{"formula": "AlTaO4", "sg": "P1", "case": "Cm order with 62% unlike pairs", "xc": "HSE03", "remark": "doubtful: it includes the strain energy of another functional's geometry", "energy relative to the Cmc21 order [meV/atom]": -83.42}